{"formula": "wz-GaN with a cation-site Sc concentration of 50%", "case": "(0001) layer biaxially strained by +3%, one Ga24Sc24N48 quasirandom cell, no configurational averaging", "xc": "r2SCAN+rVV10", "remark": "this method missed its lab check", "optical permittivity perpendicular to c": 6.10, "optical permittivity along c": 6.41}
{"formula": "wurtzite AlN with Sc on 41.7% of the cation sites", "case": "(0001) film at -2% biaxial strain, one quasi-random Al28Sc20N48 cell", "xc": "DFT-PBEsol", "remark": "the same calculation in r2SCAN+rVV10 missed its lab check", "optical permittivity perpendicular to c": 5.56, "optical permittivity along c": 5.85}
{"formula": "wz-AlN with a cation-site Sc concentration of 25%", "case": "(0001) layer biaxially strained by 0%, one Al36Sc12N48 quasirandom cell, no configurational averaging", "xc": "DFT (LDA)", "remark": "the same calculation in r2SCAN+rVV10 missed its lab check", "optical permittivity perpendicular to c": 5.14, "optical permittivity along c": 5.41}
{"formula": "Mg and Hf co-doped wurtzite Al0.67Sc0.33N (8.33% and 8.33% of cation sites, respectively)", "case": "σ = 0, single SQS configuration, Al24Sc16Hf4Mg4N48", "xc": "r2SCAN+rVV10", "remark": "this method missed its lab check", "optical permittivity perpendicular to c": 5.21, "optical permittivity along c": 5.57}
{"formula": "wurtzite AlN with Hf on 8.33% of the cation sites and C on 8.33% of the anion sites", "case": "stress-free, one quasi-random Al44Hf4C4N44 cell", "xc": "DFT-r2SCAN", "remark": "the same calculation in r2SCAN+rVV10 missed its lab check", "optical permittivity perpendicular to c": 4.66, "optical permittivity along c": 5.00}
{"formula": "Sc-substituted wurtzite AlN (33.3% of all cation sites) with substitution limited to every second c-plane cation layer", "case": "no applied stress or strain, modeled with an Al32Sc16N48 cell", "xc": "DFT (LDA)", "remark": "the same calculation in r2SCAN+rVV10 missed its lab check", "optical permittivity perpendicular to c": 5.43, "optical permittivity along c": 5.54}
{"formula": "Li and Y co-doped wurtzite ZnO (4.17% and 4.17% of cation sites, respectively)", "case": "σ = 0, single SQS configuration, Zn44Li2Y2O48", "xc": "DFT-HSE06", "remark": "the same calculation in r2SCAN+rVV10 missed its lab check", "optical permittivity perpendicular to c": 3.67, "optical permittivity along c": 3.72}
{"formula": "wz-Al0.75Sc0.25N with a cation-site La concentration of 8.33%", "case": "(0001) layer biaxially strained by -1%, one Al32Sc12La4N48 quasirandom cell, no configurational averaging", "xc": "r2SCAN+rVV10", "remark": "this method missed its lab check", "optical permittivity perpendicular to c": 5.28, "optical permittivity along c": 5.41}
{"formula": "wz-AlN with a cation-site La concentration of 33.3%", "case": "(0001) layer biaxially strained by -2%, one Al32La16N48 quasirandom cell, no configurational averaging", "xc": "DFT-PBEsol", "remark": "the same calculation in r2SCAN+rVV10 missed its lab check", "optical permittivity perpendicular to c": 6.74, "optical permittivity along c": 6.75}
{"formula": "wurtzite Ga0.75Sc0.25N with La on 16.7% of the cation sites", "case": "stress-free, one quasi-random Ga28Sc12La8N48 cell", "xc": "r2SCAN+rVV10", "remark": "this method missed its lab check", "optical permittivity perpendicular to c": 6.39, "optical permittivity along c": 6.47}
{"formula": "wurtzite AlN:La with 25% cation substitution and La columns running along the c axis", "case": "no applied stress or strain, modeled with an Al36La12N48 cell", "xc": "DFT (LDA)", "remark": "the same calculation in r2SCAN+rVV10 missed its lab check", "optical permittivity perpendicular to c": 6.17, "optical permittivity along c": 5.91}
{"formula": "Sr and Ge co-doped wurtzite GaN (12.5% and 12.5% of cation sites, respectively)", "case": "σ = 0, single SQS configuration, Ga36Sr6Ge6N48", "xc": "DFT-PBEsol", "remark": "the same calculation in r2SCAN+rVV10 missed its lab check; the gap is narrow, which makes responses unsure", "optical permittivity perpendicular to c": 6.47, "optical permittivity along c": 6.56}
{"formula": "wurtzite AlN with Ca on 8.33% of the cation sites and Zr on 8.33% of the cation sites", "case": "(0001) film at +3% biaxial strain, one quasi-random Al40Ca4Zr4N48 cell", "xc": "DFT-PBEsol", "remark": "the same calculation in r2SCAN+rVV10 missed its lab check", "optical permittivity perpendicular to c": 5.18, "optical permittivity along c": 5.47}
{"formula": "wz-AlN with a cation-site B concentration of 8.33%", "case": "σ = 0, single SQS configuration, Al44B4N48", "xc": "DFT (LDA)", "remark": "the same calculation in r2SCAN+rVV10 missed its lab check", "optical permittivity perpendicular to c": 4.53, "optical permittivity along c": 4.74}
{"formula": "Zn and Zr co-doped wurtzite AlN (8.33% and 8.33% of cation sites, respectively)", "case": "(0001) layer biaxially strained by -1%, one Al40Zn4Zr4N48 quasirandom cell, no configurational averaging", "xc": "r2SCAN+rVV10", "remark": "this method missed its lab check", "optical permittivity perpendicular to c": 4.68, "optical permittivity along c": 4.98}
{"formula": "wz-GaN with a cation-site Yb concentration of 8.33%", "case": "σ = 0, single SQS configuration, Ga44Yb4N48", "xc": "DFT (LDA)", "remark": "the same calculation in r2SCAN+rVV10 missed its lab check", "optical permittivity perpendicular to c": 5.83, "optical permittivity along c": 6.00}
{"formula": "wurtzite GaN with Mg on 25% of the cation sites and Ti on 25% of the cation sites", "case": "stress-free, one quasi-random Ga24Mg12Ti12N48 cell", "xc": "r2SCAN+rVV10", "remark": "this method missed its lab check", "optical permittivity perpendicular to c": 5.86, "optical permittivity along c": 6.07}
{"formula": "wz-Ga0.75Sc0.25N with a cation-site Gd concentration of 2.08%", "case": "σ = 0, single SQS configuration, Ga35Sc12GdN48", "xc": "DFT (LDA)", "remark": "the same calculation in r2SCAN+rVV10 missed its lab check", "optical permittivity perpendicular to c": 6.13, "optical permittivity along c": 6.28}
{"formula": "Zr-substituted wurtzite AlN (cation-site fraction 6.25%) with compensating cation vacancies (cation-site fraction 2.08%)", "case": "σ = 0, single SQS configuration, Al44Zr3N48", "xc": "DFT-r2SCAN", "remark": "the same calculation in r2SCAN+rVV10 missed its lab check", "optical permittivity perpendicular to c": 4.43, "optical permittivity along c": 4.65}
{"formula": "Li and Hf co-doped wurtzite AlN (8.33% and 16.7% of cation sites, respectively)", "case": "σ = 0, single SQS configuration, Al36Hf8Li4N48", "xc": "r2SCAN+rVV10", "remark": "this method missed its lab check", "optical permittivity perpendicular to c": 4.77, "optical permittivity along c": 4.99}
{"formula": "wurtzite Al0.67Sc0.33N co-doped with Be on 8.33% of cation sites and O on 8.33% of anion sites", "case": "σ = 0, single SQS configuration, Al28Sc16Be4N44O4", "xc": "DFT (LDA)", "remark": "the same calculation in r2SCAN+rVV10 missed its lab check", "optical permittivity perpendicular to c": 5.23, "optical permittivity along c": 5.59}
{"formula": "wurtzite AlN with Sc on 27.1% of the cation sites", "case": "(0001) film at +1% biaxial strain, one quasi-random Al35Sc13N48 cell", "xc": "DFT (LDA)", "remark": "the same calculation in r2SCAN+rVV10 missed its lab check", "optical permittivity perpendicular to c": 5.22, "optical permittivity along c": 5.50}
{"formula": "Mg and Si co-doped wurtzite GaN (25% and 25% of cation sites, respectively)", "case": "σ = 0, single SQS configuration, Ga24Mg12Si12N48", "xc": "r2SCAN+rVV10", "remark": "this method missed its lab check", "optical permittivity perpendicular to c": 4.84, "optical permittivity along c": 4.99}
{"formula": "Li and B co-doped wurtzite ZnO (8.33% and 8.33% of cation sites, respectively)", "case": "σ = 0, single SQS configuration, Zn40Li4B4O48", "xc": "DFT (LDA)", "remark": "the same calculation in r2SCAN+rVV10 missed its lab check", "optical permittivity perpendicular to c": 4.44, "optical permittivity along c": 4.53}
{"formula": "Zn and Nb co-doped wurtzite GaN (25% and 12.5% of cation sites, respectively)", "case": "σ = 0, single SQS configuration, Ga30Zn12Nb6N48", "xc": "DFT-PBEsol", "remark": "the same calculation in r2SCAN+rVV10 missed its lab check", "optical permittivity perpendicular to c": 6.95, "optical permittivity along c": 7.41}
{"formula": "wurtzite-phase Al0.75Sc0.25N in which 2.08% of the anions are replaced by carbon and 2.08% by oxygen", "case": "σ = 0, single SQS configuration, Al36Sc12CN46O", "xc": "DFT (LDA)", "remark": "the same calculation in r2SCAN+rVV10 missed its lab check", "optical permittivity perpendicular to c": 5.17, "optical permittivity along c": 5.54}
{"formula": "wurtzite ZnO with Mg on 33.3% of the cation sites", "case": "(0001) film at +1% biaxial strain, one quasi-random Zn32Mg16O48 cell", "xc": "DFT (LDA)", "remark": "the same calculation in r2SCAN+rVV10 missed its lab check", "optical permittivity perpendicular to c": 4.02, "optical permittivity along c": 4.09}
{"formula": "Ca and V co-doped wurtzite AlN (33.3% and 16.7% of cation sites, respectively)", "case": "σ = 0, single SQS configuration, Al24Ca16V8N48", "xc": "DFT (LDA)", "remark": "the same calculation in r2SCAN+rVV10 missed its lab check", "optical permittivity perpendicular to c": 6.54, "optical permittivity along c": 6.73}
{"formula": "Ca and Si co-doped wurtzite Al0.67Sc0.33N (2.08% and 2.08% of cation sites, respectively)", "case": "σ = 0, single SQS configuration, Al30Sc16SiCaN48", "xc": "DFT-r2SCAN", "remark": "the same calculation in r2SCAN+rVV10 missed its lab check", "optical permittivity perpendicular to c": 4.97, "optical permittivity along c": 5.20}
{"formula": "Li-substituted wurtzite Zn0.67Mg0.33O, 8.33% on cation sites, with 4.17% of O sites vacant to compensate", "case": "σ = 0, single SQS configuration, Zn28Mg16Li4O46", "xc": "DFT-HSE06", "remark": "the same calculation in r2SCAN+rVV10 missed its lab check", "optical permittivity perpendicular to c": 3.19, "optical permittivity along c": 3.25}
{"formula": "Mg and Ta co-doped wurtzite AlN (16.7% and 8.33% of cation sites, respectively)", "case": "(0001) layer biaxially strained by +3%, one Al36Mg8Ta4N48 quasirandom cell, no configurational averaging", "xc": "DFT-r2SCAN", "remark": "the same calculation in r2SCAN+rVV10 missed its lab check", "optical permittivity perpendicular to c": 4.62, "optical permittivity along c": 4.87}
{"formula": "wurtzite Al0.75Sc0.25N with Ga on 16.7% of the cation sites", "case": "(0001) film at +2% biaxial strain, one quasi-random Al28Sc12Ga8N48 cell", "xc": "DFT (LDA)", "remark": "the same calculation in r2SCAN+rVV10 missed its lab check", "optical permittivity perpendicular to c": 5.39, "optical permittivity along c": 5.65}